Simulation summary

[r2SCAN+rVV10//rev-vdW-DF2] reaction N2H4* → 2 NH2* on Rh(111) precovered with 2.5 Me-amd per nm², 1.57 nm² cell, Me-amd: N,N'-dimethylacetamidinate (remark: the same calculation in rev-vdW-DF2 missed its lab check on clean surfaces' barriers; the slab's lower magnetic state isn't used; the clean surface's cell may differ in width): ΔΔE_TS (covered − clean, each vs. gas phase) = 0.39 eV
[optB88-vdW//rev-vdW-DF2] CCO* → CO* + C* on O-precovered Mo(321) (18.9 O/nm²), surface cell area 1.11 nm² (remark: the same calculation in rev-vdW-DF2 missed its lab check on clean surfaces' barriers; the layer has a lower arrangement that the search missed; the surface itself rearranges; counts from the reactant's rearranged layer; may include a further rebuilding of the surface): ΔΔE_TS (covered − clean, each vs. gas phase) = 4.07 eV
[r2SCAN+rVV10//rev-vdW-DF2] the reaction Ir(hfac)(CO)2* → Ir(CF3C(O)CC(CF3)O)(CO)2* + H* on Ir(111) precovered with 11.2 Al per nm², 1.61 nm² cell, hfac: hexafluoroacetylacetonate (remark: the same calculation in rev-vdW-DF2 missed its lab check on clean surfaces' barriers; the surface itself rearranges; the layer rearranges into a higher form than its reference, and a lower one may exist; the search may have missed a lower arrangement of the layer; only an estimate, as no saddle converged; it binds differently on the clean surface; further bonds break past the saddle): ΔΔE_TS (covered − clean, each vs. gas phase) = -1.38 eV
[RPBE//rev-vdW-DF2] N₂O* decomposition to NO* and N* on the (0001) face of ruthenium carrying 2.5 acetylacetonate groups per square nanometer, 1.59 nm² cell, acac: acetylacetonate (remark: the clean surface's value is doubtful; the clean surface's cell may differ in width; the top lies below the separated reactants or products): ΔΔE_TS (covered − clean, each vs. gas phase) = -0.08 eV